Simulation summary

Q: What does r2SCAN+rVV10 give for wurtzite GaN with 50% Sc on the cation sublattice ((0001)-oriented film at 0% biaxial strain, single Ga24Sc24N48 special quasirandom structure, monodomain)?
A: The electronic (clamped-ion) part of the piezoelectric coefficient e33 is -0.77 C/m2, the internal-strain contribution to the piezoelectric constant e33 is 3.53 C/m2 and the frozen-ion elastic constant C33 is 315 GPa.

Q: What does r2SCAN+rVV10 give for polar orthorhombic (Pca21) HfO2 with Si on 6.25% of the cation sites (single-domain (001) epitaxial film at -1% in-plane biaxial strain, single Hf30Si2O64 SQS, 1 ∥ long axis, 3 ∥ polarization defined relative to the fluorite phase)?
A: The electronic (clamped-ion) part of the piezoelectric coefficient e33 is 0.56 C/m2, the internal-strain contribution to the piezoelectric constant e33 is -2.17 C/m2 and the frozen-ion elastic constant C33 is 479 GPa.

Task: estimate the r2SCAN+rVV10 result for hexagonal wurtzite GaN having Be on 6.25% of its cation sites and compensating vacancies on 2.08% of its N sites (unstressed single-domain crystal, disorder represented by a single Ga45Be3N47 quasirandom cell).
Answer: electronic (clamped-ion) part of the piezoelectric coefficient e33 -0.82 C/m2, internal-strain contribution to the piezoelectric constant e33 1.61 C/m2 and frozen-ion elastic constant C33 457 GPa

Task: estimate the r2SCAN+rVV10 result for polar orthorhombic (Pca21) Hf0.5Zr0.5O2 with Ce on 12.5% of the cation sites (single-domain (111) epitaxial film at +2% in-plane biaxial strain, single Hf14Zr14Ce4O64 SQS, 1 ∥ long axis, 3 ∥ polarization defined relative to the fluorite phase).
Answer: electronic (clamped-ion) part of the piezoelectric coefficient e33 0.61 C/m2, internal-strain contribution to the piezoelectric constant e33 -2.13 C/m2 and frozen-ion elastic constant C33 405 GPa